First-principles data

- (100)-oriented Cd4AsSe2I surface [I-42m, no. 121], slab thickness = 9.3 Å: r2SCAN meta-GGA conduction band minimum below the vacuum level 3.8 eV
- (001)-oriented CsClF2 surface [Pnnm, no. 58], slab thickness = 9.7 Å: r2SCAN meta-GGA conduction band minimum below the vacuum level 2.7 eV
- (100)-oriented GaAlN2 surface [Pca2_1, no. 29], slab thickness = 5.4 Å: HSE06@PBE conduction band minimum below the vacuum level 3.1 eV
- (110)-oriented RbNa4I5 surface [C2/m, no. 12], slab thickness = 8.8 Å: r2SCAN meta-GGA conduction band minimum below the vacuum level 2.0 eV
- SiSSe [P2_1/c, no. 14], freestanding sheet, 2-layer slab: HSE06+D3 conduction band minimum below the vacuum level 2.9 eV
- (010)-oriented AuGaS2 surface [Cc, no. 9], slab thickness = 8.4 Å: rev-vdW-DF2 conduction band minimum below the vacuum level 4.2 eV
- MgB2F8 [C2/m, no. 12], freestanding sheet, 2-layer slab: r²SCAN+D3(BJ) conduction band minimum below the vacuum level 1.9 eV
- Mg3SSe2 [Cc], (010) surface, 18.6 Å film: r2SCAN meta-GGA conduction band minimum below the vacuum level 3.0 eV
- (001)-oriented K2TlBr3 surface [Immm, no. 71], slab thickness = 7.0 Å: HSE06 hybrid DFT conduction band minimum below the vacuum level 1.3 eV
- (110)-oriented SrMnZrN3 surface [P2_1/m, no. 11], slab thickness = 9.0 Å: DFT (PBEsol) conduction band minimum below the vacuum level 2.9 eV
- CdSnGe2O6 [C2/c], (001) surface, 5.3 Å film: HISS conduction band minimum below the vacuum level 3.2 eV
- (100)-oriented MgPb4Se5 surface [C2/m, no. 12], slab thickness = 12.2 Å: HSE06 hybrid DFT conduction band minimum below the vacuum level 3.2 eV
- HfPt2S3Se3 [Cm, no. 8], freestanding sheet, 2-layer slab: rVV10 (remark: doubtful) conduction band minimum below the vacuum level 5.2 eV
- (11-20)-oriented hexagonal Gd2O3 surface [P-3m1, no. 164], slab thickness = 7.4 Å: HSE06 hybrid DFT conduction band minimum below the vacuum level 1.3 eV [measured: Gd2O3 (Ia-3): electron affinity = 2.5 eV]
- (010)-oriented In3GaNAs3 surface [Cm, no. 8], slab thickness = 10.1 Å: HSE12s conduction band minimum below the vacuum level 4.4 eV
- (010)-oriented InAl2As3 surface [Cc, no. 9], slab thickness = 12.3 Å: DFT (PBEsol) conduction band minimum below the vacuum level 4.2 eV